DFT results

rev-vdW-DF2 gives ScInN₂ [R-3m] a m_e* of 0.71 mₑ.
PBE gives potassium strontium vanadate [Pnma] ((100) in-plane biaxial strain of +1.5%) (remark: doubtful) a m_e* of 5.34 mₑ.
PBE+D3(BJ) predicts that TaMo₂ReS₈ [Pmm2] has a m_e* of 0.62 mₑ.
PBEsol gives TiRuO₃ [R3c] a m_e* of 0.82 mₑ.
vdW-DF-cx gives Pb₂TiSnO₆ [P4mm] (remark: doubtful) a m_e* of 0.77 mₑ.
PBE+D3(BJ) predicts that Mo₄Se₅Te₃ [Cm] (remark: doubtful) has a m_e* of 0.55 mₑ.
PBEsol gives ZnSiN2 [R3m] (at 15 GPa) a m_e* of 0.45 mₑ.
PBE gives a two-dimensional crystal of molybdenum disulfide a m_e* of 0.47 mₑ.
PBE gives cadmium fluoride [Pbcn] a m_e* of 0.42 mₑ. Experiment gives CdF2 (Fm-3m) an electron mass of 0.4 m_e.
PBEsol predicts that Sc2Al3B3N8 [Pm] has a m_e* of 1.16 mₑ.
PBEsol predicts that Y₂TaNbO₈ [C2] (uniaxial [001] strain of +1.5%) has a m_e* of 3.35 mₑ.
PBEsol gives Ca2AlVO6 [Fm-3m] (at 6 GPa) (remark: doubtful) a m_e* of 1.10 mₑ.
GLLB-SC predicts that Ga₈P₇Sb [Cm] (ε = +4.5% along [010], all other strain components zero) has a m_e* of 0.16 mₑ.
PBEsol predicts that BaAlPO₃F₂ [P-62c] (remark: doubtful) has a m_e* of 4.93 mₑ.
PBEsol gives brannerite-type zinc metavanadate (uniaxial [010] strain of -3.6%) (remark: doubtful) a m_e* of 1.51 mₑ.
r2SCAN gives cubic perovskite barium titanate (uniaxial [110] strain of +1.5%) a m_e* of 0.62 mₑ. Measurements on unstrained BaTiO3 (P4mm) find an electron mass of 6.5 m_e.
WC gives BiGaO₃ [P6₃/mmc] a m_e* of 0.30 mₑ.
PBE gives Mg₃CdZn₂Se₆ [P3m1] (shear strain of +1.12% between the [1-100] and [0001] directions) a m_e* of 0.13 mₑ.
LDA gives H₃AlO₃ [P2₁2₁2₁] (+2% biaxial (001) strain at constant perpendicular cell length) a m_e* of 0.43 mₑ.
r2SCAN gives Cd₂Zn₃S₄Se [R3m] (P = 0.5 GPa) a m_e* of 0.17 mₑ.
PBEsol gives SrMgOS [R3m] (P = 16 GPa) a m_e* of 0.46 mₑ.
WC gives PbFI [P4/nmm] (remark: doubtful: it relaxed to a cell whose proportions differ from the given one's by over 8%) a m_e* of 0.35 mₑ.
r2SCAN gives CSi₃O₈ [Cmmm] a m_e* of 0.55 mₑ.
PBEsol predicts that Sr₂CdTeO₆ [C2/m] has a m_e* of 0.38 mₑ.